crystal & symmetry & system & method & remark & result \\
\hline
amorphous indium zinc oxide with an atomic In:Zn ratio of 1:5 & - & O atom (bonded to 1 In and 3 Zn; 3.88 Å from the defect) (the higher in shift of 2 such) at interstitial H (charge +1; as a hydroxyl; nearest metals Zn at 2.3 Å, Zn at 2.4 Å, Zn at 2.8 Å, Zn at 2.8 Å and Zn at 2.8 Å) & r2SCAN meta-GGA & not checked against measurements; a learned potential made the glass; without the cell's charged background, about 0.2 eV higher per unit of positive charge; with the core hole its sign may differ & initial-state ΔBE(O 1s) vs. the O mean in the defect-free film 0.27 eV; O 1s binding energy shift without final-state effects, relative to the same atom in the absence of the defect -0.16 eV \\
α-Al₂O₃ & - & F on the O site paired with Y on the Al site, charge +1, atom: O with 3 Al at 1.84 to 1.94 Å and 1 Y at 2.28 Å, 2.3 Å from the defect & r2SCAN meta-GGA & - & QTAIM atomic charge of O in the ground state -1.62 e; shift in the QTAIM atomic charge of O from its value in the defect-free crystal 0.05 e \\
near-interface Ge dangling bond with two Si and one Ge back-bonds at SiO₂ on strain-relaxed Si₀.₅Ge₀.₅(001) & - & 0.5 Å into the Si0.5Ge0.5 from interface 2, total charge 0, reaction: Ge-H + H′2 → Ge-H′ + HH′ & r2SCAN+rVV10 & one path at one site in one model; the same calculation in HSE06 missed its lab check & E_rel of the initial state (ref. charge-neutral passivated site alone and free H₂) 0.16 eV; saddle-point energy measured from the neutral passivated site and a gas-phase H₂ molecule at infinite separation 2.30 eV; final-state energy relative to the isolated neutral passivated site and gas-phase H₂ 0.16 eV \\
amorphous Ga2O3 & - & O atom (bonded to 3 Ga at 1.84 to 2.04 Å), defect-free, quenched sample 8 & r2SCAN with semicore states & such values missed their lab check; a learned potential made the glass & ¹⁷O quadrupole coupling constant (C_Q) 5.57 MHz \\
clean hexagonal La₂O₃(0001) & - & ordered monolayer of the phosphonic acid C10H6F17O3P (R-PO(OH)2 → RPO3H* + H*, R = 1H,1H,2H,2H-perfluorodecyl, H* on a surface anion), areal density 3.74 nm⁻², 2-molecule supercell & BEEF-vdW on rev-vdW-DF2 geometries & not checked against measurements; protons moved, so the layer isn't quite the equation's product; includes a rearrangement of the surface & SAM formation energy per molecule vs the unfunctionalized surface and gas-phase precursor (negative if exothermic) -3.68 eV \\
InF₃ in its bulk form & R-3c & etch reaction InF3(s) + en(g) → InF3(en)(g) (en = ethylenediamine) & ωB97M-V//r2SCAN+rVV10 & only r2SCAN+rVV10 has a lab check's verdict & overall ΔE per removed atom 1.29 eV \\
amorphous Ga-Zn oxide (Ga:Zn = 1:5) & - & Ga atom (bonded to 4 O; 2.94 Å from the defect) at an O vacancy (charge +2; the missing O was bonded to 4 Zn; nearest metals Zn at 1.9 Å, Zn at 2.0 Å, Zn at 2.3 Å, Zn at 2.4 Å and Ga at 2.9 Å) & r2SCAN meta-GGA & such values missed their lab check; a learned potential made the glass & quadrupole interaction constant C_Q of the ⁷¹Ga nucleus 17.6 MHz; EFG tensor asymmetry 0.57 \\
thermal ALD of Rh on Rh(100) from Rh(CH2CHCH2)(CO)2, then O2 & - & doses: 10 Pa for 2 s then 100 Pa for 10 s, with 5 s purges & a mean-field microkinetic model on r2SCAN+rVV10//rev-vdW-DF2 (worse than guessing on published processes) & this model missed its lab check; the model has no sink for the precursor's carbon, so any that stays limits growth; no sign that the precursor is stable; saturation is unsure, as dense layers rebuild the surface & upper temperature limit of the ALD window (scanned from 50 to 400 °C) 400 °C \\